DFT results

formula  case  method  remark  axial ¹⁸³W hyperfine coupling b (A∥ = a + 2b) [MHz]
beta-gallium(III) oxide  gallium-site tungsten, charge +1, spin 1, on the Ga site with 6 O at a mean 2.00 Å, about C1 symmetry, nucleus: W with 6 O at 1.95 to 2.11 Å, part of the defect and with the most spin  HSE  transition-metal guests' couplings missed their lab check; the orbital term is left out, and may be large; the isotropic part lacks core polarization; in a test radical the isotropic part was over 25% off the all-electron value  17.0
monoclinic hafnia  tungsten–silicon defect pair (W$_{Hf}$–Si$_{Hf}$), charge -2, spin 1, about C1 symmetry, nucleus: W with 6 O at 2.02 to 2.24 Å, part of the defect and with the most spin  DD-PBE0 on HSE06 geometries  transition-metal guests' couplings missed their lab check; may be spin-contaminated; the orbital term is left out, and may be large; the isotropic part lacks core polarization  2.71